Crystal & System & Functional & Bond length from V to the ligand's phenolic O [Å] & Vanadium–oxo bond distance [Å] & V–O(hydroxo) bond length [Å] \\
\hline
[VO(C$_6$H$_5$O$_2$)(OH)$_2$] in water & tetrahedral, singlet, ligand bound by 1 phenolic O, protonated at phenolic O; ligand, in any protonation state: catecholate & B3LYP-D4/C-PCM with no outer waters & 1.778 & 1.575 & 1.777 \\